DFT results

[DFT (r2SCAN)] Fe2NbY (space group P4/mmm, no. 123): volume = 17.9 Å^3/atom